Computed values

We ran DFT (r2SCAN) on magnesium monoxide [No. 225] (in shear on (111) along [-1-12], other stresses relaxed) (remark: past the first instability in r2SCAN) and found that its bond distance r_Mg–O (bond with the largest elongation, shear strain 17.5%) is 2.327 Å, its bond distance r_Mg–O (bond with the largest elongation, shear strain 21%) is 2.381 Å, its bond distance r_Mg–O (bond with the largest elongation, shear strain 24.5%) is 2.436 Å, its bond distance r_Mg–O (bond with the largest elongation, shear strain 28%) is 2.492 Å, its bond distance r_Mg–O (bond with the largest elongation, shear strain 31.5%) is 2.550 Å and its bond distance r_Mg–O (bond with the largest elongation, shear strain 35%) is 2.610 Å.